Computed values

r²SCAN gives the N_O defect (4-fold site) in Zn2SiO4 [P-3m1, #164] (12.5% N-doped) a net spin magnetisation per cell of 1 μB and a maximum spin magnetic moment on a single atom of 0.417 μB.
r²SCAN predicts that the In_Ag defect (11-fold site) in YAg6Al4 [P-6m2, #187] (1 out of 18) has a lattice parameter a of 7.392 Å, a unit cell dimension c of 4.253 Å, an average bond length at the dopant site (11 nearest neighbors) of 2.945 Å and a change in cell volume per atom of 1.169 %.
r2SCAN+D3(BJ)-ATM predicts that the V_O (q = 0) defect in AcScO3 [R-3c, #167] (relative to the pure elements, supercell of 40 atoms) has a formation energy of 6.89 eV.
vdW-DF-cx gives the (001) face of Zr2PtGe2 [C2/m, #12] (film 17.4 angstroms in thickness) an E_vac − EF of 3.48 eV.
r²SCAN gives Pb4Sn2SeTe5 [P3m1, #156] (remark: doubtful: the cell may not be fully relaxed) a unit cell dimension c of 22.30 Å.
GGA-PBEsol predicts that PtPd3 [P-6m2, #187] has a mean atomic volume of 14.7 Å3/atom.
HSE gives the (11-20) surface of MgZn2N2 [P-3m1] (5.0 Å film) an electron affinity (EA) of 4.47 eV.
r²SCAN gives the Pb_In defect in InNbO4 [C2/m, #12] (1 out of 6) a net spin magnetisation per cell of 1 μB and a maximum spin magnetic moment on a single atom of 0.182 μB.
DD-r2SCANH gives the In_Bi defect in tetragonal zircon BiVO4 [I41/amd, #141] (1 out of 8) a computed largest Eg near the Fermi energy of 4.349 eV and a computed energy of the lowest unoccupied state relative to the highest occupied state of 4.349 eV.
HSEsol gives the (010) face of La3PtCu [C2/m, #12] (film 8.1 angstroms in thickness) a computed band-gap energy of 0.00 eV.
optPBE-vdW predicts that La4Pt6ZnHgSn8 [I-42m, #121] has a density of electronic states g(E) within roughly 0.4 eV on either side of the Fermi level of 0.448 states/eV per atom.
PBE0-1/3 gives Zn2PBr [I-42d, #122] a mean atomic volume of 23.8 Å3/atom.